Relaxed structures from a DFT study of Zr(NMe2)4 adsorbed on bare TiN(111), ending in Ti

They can include metastable forms and reference structures, such as a clean host or a free molecule. Learned potentials proposed many of the starting structures, and made any amorphous part.

The free adsorbate (C8H24N4Zr), relaxed in r2SCAN+rVV10:
37
C8H24N4Zr
Zr 0.003 0.027 -0.047
C 0.572 0.819 2.974
N -0.119 -0.013 2.017
C -1.039 -0.926 2.66
H -0.128 1.423 3.572
H 1.165 0.221 3.683
H 1.252 1.508 2.468
H -0.521 -1.628 3.331
H -1.582 -1.519 1.916
H -1.79 -0.394 3.265
C 2.288 1.851 -0.348
N 0.885 1.764 -0.694
C 0.427 2.901 -1.454
H 2.507 2.721 0.289
H 2.608 0.957 0.206
H 2.931 1.922 -1.238
H -0.631 2.792 -1.7
H 0.982 3.01 -2.399
H 0.551 3.842 -0.898
C 1.899 -1.571 -1.89
N 1.073 -1.608 -0.702
C 1.199 -2.863 0.003
H 1.806 -0.605 -2.396
H 1.61 -2.351 -2.61
H 2.964 -1.725 -1.656
H 0.581 -2.865 0.905
H 0.883 -3.713 -0.622
H 2.237 -3.058 0.313
C -2.56 -1.095 -1.659
N -1.895 -0.137 -0.811
C -2.796 0.881 -0.309
H -1.851 -1.846 -2.007
H -3.375 -1.614 -1.13
H -3.008 -0.614 -2.542
H -2.267 1.578 0.355
H -3.236 1.479 -1.121
H -3.626 0.45 0.272

A slab (C8H24N61O19Ti76Zr, net moment 7.4 μB), relaxed in rev-vdW-DF2 with the first 76 atoms held:
189
Lattice="13.0385 0 0 -6.5193 11.2917 0 0 0 32.0448" pbc="T T F"
O 1.715 0.198 5.007
O 6.863 0.792 5.007
O 12.009 1.387 5.007
O 4.118 1.981 5.007
O 9.264 2.576 5.007
O 1.373 3.169 5.007
O 6.519 3.764 5.007
O -1.373 4.358 5.007
O 3.774 4.953 5.007
O 8.921 5.547 5.007
O 1.029 6.142 5.007
O 6.177 6.735 5.007
O -1.715 7.329 5.007
O 3.431 7.924 5.007
O -4.46 8.518 5.007
O 0.686 9.113 5.007
O 5.833 9.707 5.007
O -2.059 10.301 5.007
O 3.088 10.895 5.007
Ti 3.431 0.397 5.958
Ti 8.578 0.99 5.958
Ti 0.686 1.585 5.958
Ti 5.833 2.179 5.958
Ti 10.979 2.773 5.958
Ti 3.088 3.368 5.958
Ti 8.234 3.962 5.958
Ti 0.344 4.556 5.958
Ti 5.49 5.15 5.958
Ti -2.401 5.745 5.958
Ti 2.745 6.339 5.958
Ti 7.892 6.934 5.958
Ti 0 7.527 5.958
Ti 5.147 8.122 5.958
Ti -2.745 8.716 5.958
Ti 2.401 9.311 5.958
Ti -5.49 9.905 5.958
Ti -0.344 10.5 5.958
Ti 4.804 11.094 5.958
N 0 0 7.18
N 5.147 0.595 7.18
N 10.293 1.189 7.18
N 2.401 1.782 7.18
N 7.549 2.377 7.18
N -0.344 2.971 7.18
N 4.804 3.566 7.18
N 9.951 4.16 7.18
N 2.059 4.755 7.18
N 7.205 5.348 7.18
N -0.686 5.943 7.18
N 4.46 6.537 7.18
N -3.431 7.132 7.18
N 1.715 7.726 7.18
N 6.863 8.321 7.18
N -1.029 8.915 7.18
N 4.118 9.508 7.18
N -3.774 10.103 7.18
N 1.373 10.697 7.18
Ti 1.715 0.198 8.401
Ti 6.863 0.792 8.401
Ti 12.009 1.387 8.401
Ti 4.118 1.981 8.401
Ti 9.264 2.576 8.401
Ti 1.373 3.169 8.401
Ti 6.519 3.764 8.401
Ti -1.373 4.358 8.401
Ti 3.774 4.953 8.401
Ti 8.921 5.547 8.401
Ti 1.029 6.142 8.401
Ti 6.177 6.735 8.401
Ti -1.715 7.329 8.401
Ti 3.431 7.924 8.401
Ti -4.46 8.518 8.401
Ti 0.686 9.113 8.401
Ti 5.833 9.707 8.401
Ti -2.059 10.301 8.401
Ti 3.088 10.895 8.401
N 3.432 0.399 9.639
N 8.578 0.991 9.638
N 0.686 1.587 9.637
N 5.833 2.181 9.639
N 10.981 2.774 9.638
N 3.085 3.369 9.643
N 8.237 3.962 9.636
N 0.342 4.556 9.637
N 5.49 5.151 9.636
N -2.401 5.744 9.641
N 2.742 6.338 9.637
N 7.891 6.935 9.634
N -0.002 7.53 9.637
N 5.144 8.121 9.636
N -2.746 8.718 9.637
N 2.4 9.311 9.637
N -5.49 9.907 9.636
N -0.344 10.502 9.639
N 4.804 11.096 9.642
Ti 0.01 0 10.877
Ti 5.145 0.6 10.882
Ti 10.284 1.197 10.876
Ti 2.399 1.774 10.88
Ti 7.556 2.38 10.884
Ti -0.34 2.974 10.888
Ti 4.801 3.567 10.874
Ti 9.945 4.153 10.876
Ti 2.051 4.765 10.881
Ti 7.21 5.351 10.876
Ti -0.678 5.949 10.879
Ti 4.456 6.533 10.879
Ti -3.433 7.133 10.871
Ti 1.711 7.72 10.881
Ti 6.857 8.325 10.874
Ti -1.032 8.917 10.877
Ti 4.115 9.511 10.872
Ti -3.779 10.112 10.883
Ti 1.374 10.699 10.88
N 1.716 0.197 12.149
N 6.864 0.795 12.108
N 12.008 1.385 12.089
N 4.115 1.985 12.109
N 1.369 3.171 12.094
N 6.524 3.766 12.102
N -1.374 4.362 12.091
N 3.769 4.951 12.108
N 8.924 5.548 12.104
N 1.026 6.145 12.148
N 6.173 6.736 12.101
N -1.72 7.332 12.1
N 3.427 7.919 12.102
N -4.466 8.523 12.099
N 0.682 9.113 12.104
N 5.829 9.709 12.1
N -2.061 10.306 12.108
N 3.09 10.896 12.105
N 9.259 2.575 12.153
Ti 3.456 0.39 13.223
Ti 8.562 0.966 13.219
Ti 5.841 2.186 13.213
Ti 11.012 2.776 13.245
Ti 3.096 3.37 13.179
Ti 8.216 3.984 13.22
Ti 5.499 5.151 13.21
Ti -2.407 5.762 13.179
Ti 2.762 6.351 13.224
Ti 7.887 6.942 13.209
Ti -0.013 7.559 13.213
Ti 5.142 8.116 13.211
Ti -2.754 8.719 13.214
Ti 2.4 9.299 13.211
Ti -5.495 9.876 13.216
Ti -0.343 10.501 13.221
Ti 4.801 11.077 13.178
Ti 0.668 1.597 13.259
Ti 0.325 4.542 13.264
H 2.996 0.386 15.423
N 0.996 1.187 15.437
H 8.796 1.327 15.38
N 10.462 2.697 15.381
H 8.525 3.641 15.396
N 0.543 4.995 15.449
H 2.294 6.249 15.435
H 10.447 0.56 15.505
H 2.882 2.197 15.548
H 2.616 4.463 15.55
H 9.947 4.766 15.55
H -5.541 10.332 15.629
Zr -0.344 2.959 15.738
H 0.012 7.07 15.672
C 2.398 1.252 15.846
C 9.847 1.439 15.796
C 9.569 3.768 15.822
H -1.347 5.919 15.822
H 5.901 11.124 15.796
C 1.922 5.264 15.855
C -0.28 6.055 16.05
C -6.068 11.244 16.019
H 2.534 1.128 16.941
H 9.676 1.372 16.891
H 9.387 3.764 16.917
H 2.028 5.41 16.952
H -5.933 11.214 17.121
H -0.157 6.095 17.152
H 1.455 3.173 17.633
N -0.649 2.908 17.822
H 10.387 2.651 18.421
C 0.67 3.07 18.412
C 11.388 2.776 18.854
H 0.964 2.201 19.037
H 0.743 3.978 19.047
H 11.582 1.899 19.508
H -1.681 3.667 19.516

A slab (C8H24N61O19Ti76Zr, net moment 8.8 μB), relaxed in vdW-DF2 with the first 76 atoms held:
189
Lattice="13.3432 0 0 -6.6716 11.5556 0 0 0 32.7936" pbc="T T F"
O 1.756 0.203 5.124
O 7.023 0.811 5.124
O 12.289 1.419 5.124
O 4.214 2.027 5.124
O 9.48 2.636 5.124
O 1.405 3.243 5.124
O 6.671 3.852 5.124
O -1.405 4.46 5.124
O 3.862 5.069 5.124
O 9.13 5.676 5.124
O 1.054 6.285 5.124
O 6.321 6.893 5.124
O -1.756 7.5 5.124
O 3.511 8.109 5.124
O -4.564 8.717 5.124
O 0.702 9.326 5.124
O 5.97 9.933 5.124
O -2.107 10.542 5.124
O 3.16 11.15 5.124
Ti 3.511 0.406 6.098
Ti 8.778 1.014 6.098
Ti 0.702 1.622 6.098
Ti 5.97 2.23 6.098
Ti 11.236 2.838 6.098
Ti 3.16 3.446 6.098
Ti 8.427 4.055 6.098
Ti 0.351 4.663 6.098
Ti 5.618 5.271 6.098
Ti -2.457 5.879 6.098
Ti 2.809 6.487 6.098
Ti 8.076 7.096 6.098
Ti 0 7.703 6.098
Ti 5.267 8.312 6.098
Ti -2.809 8.92 6.098
Ti 2.458 9.529 6.098
Ti -5.618 10.136 6.098
Ti -0.352 10.745 6.098
Ti 4.916 11.353 6.098
N 0 0 7.348
N 5.268 0.609 7.348
N 10.534 1.216 7.348
N 2.458 1.824 7.348
N 7.725 2.433 7.348
N -0.352 3.041 7.348
N 4.916 3.649 7.348
N 10.183 4.257 7.348
N 2.107 4.866 7.348
N 7.373 5.473 7.348
N -0.702 6.082 7.348
N 4.564 6.69 7.348
N -3.511 7.299 7.348
N 1.756 7.906 7.348
N 7.023 8.515 7.348
N -1.054 9.123 7.348
N 4.214 9.73 7.348
N -3.862 10.339 7.348
N 1.405 10.947 7.348
Ti 1.756 0.203 8.597
Ti 7.023 0.811 8.597
Ti 12.289 1.419 8.597
Ti 4.214 2.027 8.597
Ti 9.48 2.636 8.597
Ti 1.405 3.243 8.597
Ti 6.671 3.852 8.597
Ti -1.405 4.46 8.597
Ti 3.862 5.069 8.597
Ti 9.13 5.676 8.597
Ti 1.054 6.285 8.597
Ti 6.321 6.893 8.597
Ti -1.756 7.5 8.597
Ti 3.511 8.109 8.597
Ti -4.564 8.717 8.597
Ti 0.702 9.326 8.597
Ti 5.97 9.933 8.597
Ti -2.107 10.542 8.597
Ti 3.16 11.15 8.597
N 3.509 0.41 9.86
N 8.783 1.016 9.86
N 0.698 1.627 9.868
N 5.969 2.232 9.855
N 11.242 2.839 9.869
N 3.154 3.447 9.864
N 8.434 4.054 9.859
N 0.348 4.658 9.868
N 5.618 5.271 9.854
N -2.454 5.874 9.864
N 2.805 6.484 9.859
N 8.077 7.096 9.854
N -0.002 7.701 9.859
N 5.266 8.312 9.854
N -2.81 8.921 9.855
N 2.458 9.529 9.856
N -5.621 10.142 9.859
N -0.352 10.746 9.855
N 4.918 11.359 9.865
Ti 0.015 0.006 11.139
Ti 5.266 0.614 11.125
Ti 10.529 1.234 11.142
Ti 2.448 1.811 11.138
Ti 7.73 2.436 11.124
Ti 4.912 3.652 11.117
Ti 10.183 4.242 11.142
Ti 2.093 4.879 11.137
Ti 7.379 5.476 11.12
Ti -0.687 6.083 11.138
Ti 4.563 6.686 11.124
Ti -3.511 7.298 11.118
Ti 1.753 7.902 11.126
Ti 7.018 8.518 11.12
Ti -1.057 9.125 11.121
Ti 4.215 9.734 11.118
Ti -3.867 10.346 11.127
Ti 1.406 10.947 11.123
Ti -0.353 3.042 11.182
N 1.755 0.203 12.44
N 7.02 0.811 12.375
N 12.291 1.425 12.404
N 4.209 2.029 12.381
N 9.481 2.637 12.433
N 1.398 3.245 12.393
N 6.669 3.854 12.372
N -1.402 4.456 12.403
N 3.858 5.069 12.381
N 9.131 5.675 12.378
N 1.052 6.288 12.44
N 6.319 6.893 12.377
N -1.756 7.502 12.375
N 3.512 8.11 12.376
N -4.566 8.715 12.373
N 0.701 9.33 12.375
N 5.969 9.936 12.376
N -2.107 10.544 12.377
N 3.161 11.153 12.378
Ti 3.548 0.385 13.515
Ti 8.746 0.994 13.507
Ti 5.973 2.234 13.513
Ti 3.175 3.448 13.478
Ti 8.392 4.067 13.507
Ti 5.624 5.273 13.514
Ti -2.469 5.897 13.483
Ti 2.841 6.515 13.515
Ti 8.072 7.096 13.516
Ti -0.007 7.749 13.505
Ti 5.27 8.308 13.516
Ti -2.813 8.92 13.516
Ti 2.459 9.527 13.516
Ti -5.614 10.093 13.505
Ti -0.351 10.746 13.525
Ti 4.909 11.334 13.483
Ti 0.695 1.636 13.633
Ti 11.253 2.84 13.649
Ti 0.344 4.65 13.629
H 3.046 0.524 15.946
N 1.013 1.241 15.901
N 0.568 5.119 15.894
H 2.381 6.288 15.922
N 10.843 2.795 15.96
H 9.234 1.376 16.112
H 2.876 2.287 16.108
H 8.947 3.801 16.1
H 2.623 4.533 16.095
H 10.851 0.662 16.181
Zr -0.281 3.057 16.228
H 10.353 4.873 16.172
H 0.052 7.19 16.201
H -5.677 10.665 16.217
H -1.316 6.076 16.263
H 6.074 11.426 16.259
C 2.42 1.334 16.378
C 1.96 5.357 16.361
C 0.446 0.013 16.537
C 10.262 1.525 16.488
C 9.981 3.896 16.48
C -0.265 6.184 16.529
H 2.008 5.507 17.449
H 2.491 1.206 17.467
H 0.515 0.067 17.633
H 10.195 1.528 17.585
H 9.91 3.882 17.577
H -0.175 6.156 17.625
H 1.912 3.325 18.345
N -0.208 3.076 18.388
H 11.103 2.841 18.956
C 1.094 3.234 19.063
C -1.258 2.961 19.409
H 1.32 2.372 19.712
H 1.113 4.133 19.7
H -1.085 2.095 20.068
H -1.293 3.854 20.054

A slab (C8H24N61O19Ti76Zr, net moment 1.2 μB), relaxed in rev-vdW-DF2 with the first 76 atoms held:
189
Lattice="13.0385 0 0 -6.5193 11.2917 0 0 0 32.0448" pbc="T T F"
O 1.715 0.198 5.007
O 6.863 0.792 5.007
O 12.009 1.387 5.007
O 4.118 1.981 5.007
O 9.264 2.576 5.007
O 1.373 3.169 5.007
O 6.519 3.764 5.007
O -1.373 4.358 5.007
O 3.774 4.953 5.007
O 8.921 5.547 5.007
O 1.029 6.142 5.007
O 6.177 6.735 5.007
O -1.715 7.329 5.007
O 3.431 7.924 5.007
O -4.46 8.518 5.007
O 0.686 9.113 5.007
O 5.833 9.707 5.007
O -2.059 10.301 5.007
O 3.088 10.895 5.007
Ti 3.431 0.397 5.958
Ti 8.578 0.99 5.958
Ti 0.686 1.585 5.958
Ti 5.833 2.179 5.958
Ti 10.979 2.773 5.958
Ti 3.088 3.368 5.958
Ti 8.234 3.962 5.958
Ti 0.344 4.556 5.958
Ti 5.49 5.15 5.958
Ti -2.401 5.745 5.958
Ti 2.745 6.339 5.958
Ti 7.892 6.934 5.958
Ti 0 7.527 5.958
Ti 5.147 8.122 5.958
Ti -2.745 8.716 5.958
Ti 2.401 9.311 5.958
Ti -5.49 9.905 5.958
Ti -0.344 10.5 5.958
Ti 4.804 11.094 5.958
N 0 0 7.18
N 5.147 0.595 7.18
N 10.293 1.189 7.18
N 2.401 1.782 7.18
N 7.549 2.377 7.18
N -0.344 2.971 7.18
N 4.804 3.566 7.18
N 9.951 4.16 7.18
N 2.059 4.755 7.18
N 7.205 5.348 7.18
N -0.686 5.943 7.18
N 4.46 6.537 7.18
N -3.431 7.132 7.18
N 1.715 7.726 7.18
N 6.863 8.321 7.18
N -1.029 8.915 7.18
N 4.118 9.508 7.18
N -3.774 10.103 7.18
N 1.373 10.697 7.18
Ti 1.715 0.198 8.401
Ti 6.863 0.792 8.401
Ti 12.009 1.387 8.401
Ti 4.118 1.981 8.401
Ti 9.264 2.576 8.401
Ti 1.373 3.169 8.401
Ti 6.519 3.764 8.401
Ti -1.373 4.358 8.401
Ti 3.774 4.953 8.401
Ti 8.921 5.547 8.401
Ti 1.029 6.142 8.401
Ti 6.177 6.735 8.401
Ti -1.715 7.329 8.401
Ti 3.431 7.924 8.401
Ti -4.46 8.518 8.401
Ti 0.686 9.113 8.401
Ti 5.833 9.707 8.401
Ti -2.059 10.301 8.401
Ti 3.088 10.895 8.401
N 3.435 0.394 9.638
N 8.577 0.997 9.64
N 0.688 1.587 9.636
N 5.836 2.18 9.64
N 10.98 2.779 9.639
N 3.09 3.368 9.633
N 8.235 3.963 9.639
N 0.343 4.558 9.639
N 5.487 5.15 9.637
N -2.397 5.743 9.638
N 2.739 6.341 9.637
N 7.886 6.933 9.635
N -0.004 7.524 9.641
N 5.142 8.123 9.635
N -2.743 8.717 9.637
N 2.398 9.312 9.639
N -5.488 9.908 9.636
N -0.343 10.5 9.637
N 4.802 11.1 9.636
Ti 5.155 0.592 10.886
Ti 10.295 1.194 10.884
Ti 2.407 1.782 10.877
Ti 7.543 2.393 10.895
Ti -0.341 2.976 10.885
Ti 4.796 3.562 10.881
Ti 9.941 4.167 10.874
Ti 2.068 4.747 10.866
Ti 7.201 5.35 10.88
Ti -0.681 5.934 10.898
Ti 4.45 6.537 10.878
Ti -3.441 7.128 10.859
Ti 1.704 7.73 10.882
Ti 6.851 8.322 10.871
Ti -1.033 8.92 10.875
Ti 4.113 9.523 10.874
Ti -3.767 10.103 10.885
Ti 1.377 10.712 10.879
Ti -6.518 11.29 10.872
N 1.716 0.198 12.101
N 6.862 0.798 12.117
N 12.005 1.391 12.103
N 4.125 1.977 12.117
N 9.261 2.572 12.119
N 1.374 3.163 12.108
N 6.515 3.768 12.112
N -1.357 4.341 12.074
N 3.785 4.952 12.099
N 8.896 5.55 12.098
N 1.017 6.139 12.095
N 6.162 6.739 12.094
N -1.715 7.327 12.088
N 3.436 7.93 12.093
N -4.468 8.527 12.088
N 0.684 9.11 12.102
N 5.83 9.711 12.114
N -2.062 10.312 12.108
N 3.091 10.914 12.104
Ti 3.418 0.414 13.207
Ti 8.56 0.97 13.208
Ti 0.676 1.57 13.196
Ti 5.84 2.184 13.218
Ti 10.985 2.819 13.223
Ti 3.077 3.413 13.21
Ti 5.514 5.159 13.191
Ti -2.386 5.714 13.194
Ti 2.701 6.327 13.217
Ti 7.915 6.969 13.179
Ti 5.152 8.117 13.201
Ti -2.714 8.686 13.233
Ti 2.407 9.288 13.184
Ti -5.487 9.911 13.212
Ti -0.367 10.45 13.214
Ti 4.8 11.101 13.205
Ti 8.28 3.976 13.263
Ti 0.389 4.563 13.281
Ti -0.038 7.539 13.345
H -3.414 7.115 14.189
H 1.774 7.74 14.152
C 2.065 4.807 14.848
N 9.987 4.412 14.948
C -1.086 8.934 14.883
H 11.393 2.716 15.215
H 2.812 4.024 15.204
H 2.529 5.775 15.237
H -2.178 8.97 15.225
H 7.801 4.207 15.252
H -0.653 9.899 15.29
N -0.393 7.802 15.447
N 0.772 4.541 15.471
C 8.725 4.777 15.627
H 8.522 5.854 15.56
C 10.536 3.268 15.711
Zr -1.02 5.773 15.716
H 1.257 2.495 15.875
H 9.763 2.533 15.979
H 1.336 8.823 16.16
C 0.867 3.395 16.397
C 0.573 8.101 16.508
H -2.054 3.619 16.673
H 8.746 4.502 16.696
H -3.359 7.704 16.704
H -0.109 3.13 16.824
H 1.122 7.182 16.795
H 1.551 3.632 17.232
H 0.063 8.499 17.402
N -2.086 6.203 17.473
C -3.111 7.211 17.657
H 8.986 6.781 18.064
H -2.786 7.998 18.369
H -0.948 4.802 18.579
C -1.774 5.524 18.715
H -2.644 4.962 19.119
H -1.455 6.235 19.505

A slab (C8H24N61O19Ti76Zr, net moment 3.6 μB), relaxed in vdW-DF2 with the first 76 atoms held:
189
Lattice="13.3432 0 0 -6.6716 11.5556 0 0 0 32.7936" pbc="T T F"
O 1.756 0.203 5.124
O 7.023 0.811 5.124
O 12.289 1.419 5.124
O 4.214 2.027 5.124
O 9.48 2.636 5.124
O 1.405 3.243 5.124
O 6.671 3.852 5.124
O -1.405 4.46 5.124
O 3.862 5.069 5.124
O 9.13 5.676 5.124
O 1.054 6.285 5.124
O 6.321 6.893 5.124
O -1.756 7.5 5.124
O 3.511 8.109 5.124
O -4.564 8.717 5.124
O 0.702 9.326 5.124
O 5.97 9.933 5.124
O -2.107 10.542 5.124
O 3.16 11.15 5.124
Ti 3.511 0.406 6.098
Ti 8.778 1.014 6.098
Ti 0.702 1.622 6.098
Ti 5.97 2.23 6.098
Ti 11.236 2.838 6.098
Ti 3.16 3.446 6.098
Ti 8.427 4.055 6.098
Ti 0.351 4.663 6.098
Ti 5.618 5.271 6.098
Ti -2.457 5.879 6.098
Ti 2.809 6.487 6.098
Ti 8.076 7.096 6.098
Ti 0 7.703 6.098
Ti 5.267 8.312 6.098
Ti -2.809 8.92 6.098
Ti 2.458 9.529 6.098
Ti -5.618 10.136 6.098
Ti -0.352 10.745 6.098
Ti 4.916 11.353 6.098
N 0 0 7.348
N 5.268 0.609 7.348
N 10.534 1.216 7.348
N 2.458 1.824 7.348
N 7.725 2.433 7.348
N -0.352 3.041 7.348
N 4.916 3.649 7.348
N 10.183 4.257 7.348
N 2.107 4.866 7.348
N 7.373 5.473 7.348
N -0.702 6.082 7.348
N 4.564 6.69 7.348
N -3.511 7.299 7.348
N 1.756 7.906 7.348
N 7.023 8.515 7.348
N -1.054 9.123 7.348
N 4.214 9.73 7.348
N -3.862 10.339 7.348
N 1.405 10.947 7.348
Ti 1.756 0.203 8.597
Ti 7.023 0.811 8.597
Ti 12.289 1.419 8.597
Ti 4.214 2.027 8.597
Ti 9.48 2.636 8.597
Ti 1.405 3.243 8.597
Ti 6.671 3.852 8.597
Ti -1.405 4.46 8.597
Ti 3.862 5.069 8.597
Ti 9.13 5.676 8.597
Ti 1.054 6.285 8.597
Ti 6.321 6.893 8.597
Ti -1.756 7.5 8.597
Ti 3.511 8.109 8.597
Ti -4.564 8.717 8.597
Ti 0.702 9.326 8.597
Ti 5.97 9.933 8.597
Ti -2.107 10.542 8.597
Ti 3.16 11.15 8.597
N 3.512 0.402 9.856
N 8.779 1.016 9.853
N 0.702 1.628 9.858
N 5.97 2.231 9.854
N 11.239 2.847 9.864
N 3.16 3.451 9.854
N 8.432 4.057 9.859
N 0.347 4.67 9.87
N 5.615 5.272 9.854
N -2.449 5.878 9.874
N 2.802 6.488 9.861
N 8.079 7.097 9.855
N -0.007 7.696 9.87
N 5.264 8.312 9.855
N -2.804 8.915 9.864
N 2.453 9.525 9.859
N -5.616 10.138 9.856
N -0.354 10.738 9.858
N 4.915 11.356 9.853
Ti 0 0.002 11.117
Ti 5.271 0.603 11.126
Ti 10.529 1.223 11.128
Ti 2.46 1.827 11.12
Ti 7.729 2.434 11.12
Ti -0.342 3.059 11.144
Ti 4.912 3.649 11.131
Ti 10.181 4.268 11.134
Ti 2.114 4.858 11.123
Ti 7.374 5.486 11.116
Ti 4.552 6.689 11.128
Ti -3.516 7.283 11.134
Ti 1.737 7.911 11.136
Ti 7.018 8.513 11.12
Ti -1.053 9.123 11.132
Ti 4.212 9.74 11.118
Ti -3.852 10.333 11.132
Ti 1.408 10.955 11.122
Ti -0.705 6.066 11.191
N 1.756 0.2 12.368
N 7.022 0.819 12.378
N 12.288 1.422 12.378
N 4.219 2.022 12.376
N 9.479 2.633 12.402
N 1.405 3.24 12.402
N 6.664 3.85 12.371
N -1.402 4.453 12.421
N 3.875 5.064 12.378
N 9.125 5.669 12.412
N 1.043 6.286 12.392
N 6.304 6.896 12.369
N -1.754 7.489 12.403
N 3.52 8.116 12.365
N -4.571 8.724 12.371
N 0.702 9.331 12.391
N 5.97 9.936 12.382
N -2.11 10.556 12.383
N 3.167 11.167 12.373
Ti 3.492 0.434 13.503
Ti 8.76 0.987 13.505
Ti 0.706 1.592 13.504
Ti 5.962 2.221 13.517
Ti 11.255 2.818 13.499
Ti 3.159 3.477 13.507
Ti 8.379 4.037 13.486
Ti 5.647 5.289 13.502
Ti 2.787 6.482 13.526
Ti 8.085 7.121 13.493
Ti 5.279 8.311 13.507
Ti -2.784 8.902 13.544
Ti 2.481 9.511 13.482
Ti -5.617 10.141 13.512
Ti -0.378 10.726 13.503
Ti 4.914 11.345 13.516
Ti 0.407 4.689 13.626
Ti -2.453 5.86 13.635
Ti -0.027 7.74 13.686
H 1.854 7.922 14.427
H -3.55 7.356 14.45
C 2.186 4.869 15.23
C -1.099 9.228 15.247
H 2.887 4.066 15.575
H 2.662 5.804 15.622
H -2.154 9.188 15.627
H -0.744 10.236 15.586
H 11.324 3.169 15.711
N 0.859 4.648 15.843
N -2.719 5.199 15.899
N -0.264 8.188 15.852
H 9.561 3.325 16.021
H 1.125 2.542 16.19
C 10.548 3.758 16.241
H 1.405 9.485 16.233
H 8.565 5.643 16.35
Zr -0.714 6.097 16.282
H -3.662 6.974 16.65
C 0.826 3.45 16.733
C 9.571 5.891 16.715
C 0.811 8.715 16.742
H 1.495 7.91 17.025
H -0.183 3.28 17.115
H 10.739 3.574 17.312
H 1.507 3.582 17.582
H 0.379 9.146 17.65
H 9.646 5.593 17.768
H -2 8.308 18.148
N -0.983 6.458 18.378
C -1.68 7.625 18.94
H -0.034 4.684 19.065
C -0.563 5.554 19.46
H -2.578 7.327 19.505
H -1.035 8.189 19.631
H -1.424 5.187 20.041
H 0.114 6.059 20.167
